Calculated properties

formula	space group	method	remark	V/N [Å³/atom]
Ta3TiCu6Ga2	Cm	PBEsol	doubtful: it relaxed to a cell whose proportions differ from the given one's by over 8%	14.0
Mo2AsP	Pmc21	optB88-vdW	-	16.0
Ta2W5	R-3m	MACE-MPA-0 (machine-learned potential)	-	16.6
Yb2NbAsO8	I-4m2	TPSS	-	13.5
Ni2AuZn	Pmmn	PBEsol	-	12.6
Hf6In2N	P-3m1	PET-OMat-S (machine-learned potential)	-	19.6
MgYAu2	P4/mmm	r2SCAN	-	20.3
Mg3PdAl3Ge2	P-62m	PET-OMat-S (machine-learned potential)	-	18.0
VCr2Mn3	P4/mmm	r2SCAN	-	11.1
InGaSb2	P4/mmm	SevenNet-0 (machine-learned potential)	-	26.9
Mg2Cu4SiGeS6Se2	Cm	SevenNet-0 (machine-learned potential)	-	20.1
YMn3Ga4O12	Im-3	r2SCAN	not the ground state	9.9
Ag2GeS2Te	Imm2	SevenNet-0 (machine-learned potential)	-	26.0
Ga2NP	Pmc21	r2SCAN+D3(BJ)-ATM	-	15.3
Ba2Ag4Sn3Ge	Amm2	HSE06	-	26.1
Hf6ZnSn2	P-62m	PBEsol	-	20.7